First-principles data

compound; space group; system; functional; result
ScNbInC; No. 186; neutral Nb_{In}, 32-atom host supercell; GGA-PBE; electronic density of states near the Fermi level (within about 0.4 eV) 0.526 states/eV per atom
Fe₂CoNi (110); No. 47; slab thickness = 6.2 Å; GGA-PBE; magnetic moment per atom 1.99 Bohr magnetons per atom